Computed values

vdW-DF-cx gives Si$_5$C (I$\bar{4}$m2, #119) a DOS within ~0.4 eV of E$_F$ of 0.088 states/eV per atom.

DFT (PBEsol) predicts that Cs3NbAl2C3 (P-62m) has a computed band-gap energy of 0.0 eV.

DFT (PBE) gives the (100) face of NbTaMgO$_6$ (P4$_2$nm, #102) (7.2 Å thick film) an average nearest-neighbour interatomic distance of 1.919 Å, a height difference between the highest and lowest nuclei in the film of 6.890 Å and a smallest interatomic separation of 1.800 Å.

vdW-DF-C09 predicts that the (110) face of NiPdMn$_2$ (P4/mmm, #123) (6.1 Å thick film) has a DOS within ~0.2 eV of E$_F$ of 0.628 states/eV per atom, a spin polarisation of the electronic states near the Fermi level of -23.58 % and a largest on-site spin moment of 3.958 μ_B.

DFT (PBEsol) predicts that Ge incorporated on the As sublattice (GeAs) in GaBPAs (R3m, #160) (1 in every 7 substituted) has a DOS within ~0.4 eV of E$_F$ of 0.136 states/eV per atom.

DFT (PBE) gives Cd$_3$CaSi (P4/nmm, #129) a computed band-gap energy of 0.0 eV.

DFT (PBE) predicts that the (110) face of AlSb (aluminum antimonide) (F$\bar{4}$3m, #216) (8.7 Å thick film) has an ionisation energy of 4.9 eV. In experiments on it, the ionisation energy is 5.15 eV (single crystal, (110) face, photoelectric threshold).

DFT (PBEsol) gives the (11$\bar{2}$0) face of SrSi$_2$ (strontium disilicide) (R$\bar{3}$m, #166) (3.9 Å thick film) a γ$_{surf}$ of 0.8 J/m2.